Simulation summary

Compound	Symmetry	System	Theory	Mean nearest-neighbour distance [angstrom]	Slab thickness between the outermost nuclei [angstrom]	Shortest interatomic distance d_min [angstrom]
Au2GaTe3(010) slab	Cc	13.1 Å thick layer	r²SCAN	2.633	11.59	2.566